rSCAN gives the Ag-Cu-Sn compound AgCu2Sn in P-6m2, hexagonal ((0001) biaxial strain, ε_∥ = +1.6%, ε_⊥ = 0) a theoretical energy band gap of 0.00 eV.